- MgCdS2 (P3m1): an optimally tuned hybrid (PBE-based, with a spin-orbit correction) theoretical excess of the least direct gap over the band gap, by the optimally tuned hybrid 0.00 eV
- Sr8Sb4H2O (I4/mmm): r2SCAN+rVV10 formation energy -1.44 eV/atom
- BaIn4 (I4/mmm): r2SCAN formation energy -0.51 eV/atom
- cubic AuCuTiZn (F-43m, #216): r2SCAN formation energy -0.28 eV/atom
- tetragonal Cu4Lu5Y (P4/m, #83): r2SCAN formation energy -0.16 eV/atom
- tetragonal BiLaLuO2 (P4/mmm, #123): r2SCAN+rVV10 magnetic moment 0.00 μB/atom
- orthorhombic As2Cs2Ti (Ibam, #72): r2SCAN+rVV10 lowest optical vibration at Γ 42 cm⁻¹, highest vibration at Γ, with the longitudinal shift 367 cm⁻¹
- triclinic BaGa2GeSe6 (P1, #1): r2SCAN volume 27.3 Å³/atom